Formula, Case, Theory, Shortest center-to-ligand Co-O distance [Å], Longest center-to-ligand Co–O distance [Å], Center–ligand internuclear distance R(Co–C) [Å], θ_min(C–Co–O) [°], ∠(C–Co–O)_max [°], ∠O–Co–O [°]
gaseous Co(acac)(CO), name: (acetylacetonato)(carbonyl)cobalt, ωB97X-D3(BJ), 1.909, 2.010, 1.811, 103, 163, 95